First-principles data

Within DFT (r2SCAN), Ti2Fe2Co2GaAl [P-4m2] is found to have a field gradient Vzz (Fe) of 0.009 ×10²¹ V/m², a field gradient's asymmetry (Fe) of 0.89, a field gradient Vzz (Co) of 0.19 ×10²¹ V/m², a field gradient's asymmetry (Co) of 0.88, a quadrupole coupling size (Co) of 1.93 MHz and a highest NQR line (Co) of 0.379 MHz.

Within DFT (r2SCAN), LiPa2O5 [C2/c, No. 15] is found to have a field gradient Vzz (Li) of -0.17 ×10²¹ V/m², a field gradient's asymmetry (Li) of 0.36, a quadrupole coupling size (Li) of 0.165 MHz and a highest NQR line (Li) of 0.084 MHz.

Within r2SCAN+U, CdNi(TeO3)2 [P1] is found to have a field gradient Vzz (Cd) of 10.3 ×10²¹ V/m², a field gradient's asymmetry (Cd) of 0.47, a field gradient Vzz (Ni) of -2.65 ×10²¹ V/m², a field gradient's asymmetry (Ni) of 0.85, a quadrupole coupling size (Ni) of 10.4 MHz and a highest NQR line (Ni) of 5.79 MHz.

Within DFT (r2SCAN), Zr4GaC2 [Cmcm, No. 63] is found to have a field gradient Vzz (Ga) of 3.64 ×10²¹ V/m², a field gradient's asymmetry (Ga) of 0.12, a quadrupole coupling size (Ga) of 15.0 MHz, a highest NQR line (Ga) of 7.53 MHz, a field gradient Vzz (C) of 0.32 ×10²¹ V/m² and a field gradient's asymmetry (C) of 0.87.

AgGa2Al2 [R-3m] was studied in DFT (r2SCAN), where its field gradient Vzz (Ag) equals 1.30 ×10²¹ V/m², its field gradient's asymmetry (Ag) equals 0.00, its field gradient Vzz (Ga) equals -0.76 ×10²¹ V/m², its field gradient's asymmetry (Ga) equals 0.00, its quadrupole coupling size (Ga) equals 3.14 MHz and its highest NQR line (Ga) equals 1.57 MHz.

Ba2Cu12Zn5 [R-3m, No. 166] was studied in DFT (r2SCAN), where its field gradient Vzz (Ba) equals 13.3 ×10²¹ V/m², its field gradient's asymmetry (Ba) equals 0.00, its quadrupole coupling size (Ba) equals 75.8 MHz and its highest NQR line (Ba) equals 37.9 MHz.

NaCe2Br6 [P-31m, No. 162] was studied in r2SCAN+U, where its field gradient Vzz (Na) equals 0.084 ×10²¹ V/m², its field gradient's asymmetry (Na) equals 0.84, its quadrupole coupling size (Na) equals 0.210 MHz, its highest NQR line (Na) equals 0.117 MHz, its field gradient Vzz (Br) equals -9.03 ×10²¹ V/m² and its field gradient's asymmetry (Br) equals 0.34.

Within DFT (r2SCAN), Ca3CuGa3Si2 [P-62m, No. 189] is found to have a field gradient Vzz (Ca) of -1.11 ×10²¹ V/m², a field gradient's asymmetry (Ca) of 0.82, a quadrupole coupling size (Ca) of 1.10 MHz, a highest NQR line (Ca) of 0.218 MHz, a field gradient Vzz (Cu) of 0.85 ×10²¹ V/m² and a field gradient's asymmetry (Cu) of 0.00.

C8H16Cl2S2Se [C2/c, No. 15] was studied in r2SCAN+rVV10, where its field gradient Vzz (Se) equals -98.3 ×10²¹ V/m², its field gradient's asymmetry (Se) equals 0.16, its field gradient Vzz (S) equals -14.4 ×10²¹ V/m², its field gradient's asymmetry (S) equals 0.90, its quadrupole coupling size (S) equals 24.1 MHz and its highest NQR line (S) equals 13.6 MHz.

Within DFT (r2SCAN), MnRh4Zn3 [Pmmm, No. 47] is found to have a field gradient Vzz (Mn) of 0.88 ×10²¹ V/m², a field gradient's asymmetry (Mn) of 0.23, a quadrupole coupling size (Mn) of 7.02 MHz and a highest NQR line (Mn) of 2.08 MHz.

Rb3Pb4F12 [Im-3, No. 204] was studied in DFT (r2SCAN), where its field gradient Vzz (F) equals 7.33 ×10²¹ V/m² and its field gradient's asymmetry (F) equals 0.04.

LaHBr2 [P6_3/mmc, No. 194] was studied in r2SCAN+rVV10, where its field gradient Vzz (La) equals 8.81 ×10²¹ V/m², its field gradient's asymmetry (La) equals 0.00, its quadrupole coupling size (La) equals 43.9 MHz, its highest NQR line (La) equals 9.40 MHz, its field gradient Vzz (H) equals -0.39 ×10²¹ V/m² and its field gradient's asymmetry (H) equals 0.00.